Formula; System; Theory; Remark; Electronic energy change of the reaction, ΔE [eV]; Reaction free energy at 200 °C with each gas at 1 bar [eV]; Reaction free energy at 300 °C with each gas at 1 bar [eV]; Reaction free energy at 400 °C with each gas at 1 bar [eV]
reaction Co(Me-amd)2(g) + 5/7 Si2H6(g) → Co(s) + 10/7 [CH3][N]1[SiH]2[N]([CH3])[C]12[CH3](g) + 8/7 CH2NH(g) + 8/7 CH4(g); Me-amd: N,N'-dimethylacetamidinate; r2SCAN+rVV10//rev-vdW-DF2; this method missed its lab check, putting depositions too far uphill; 0.02; -1.30; -1.59; -1.86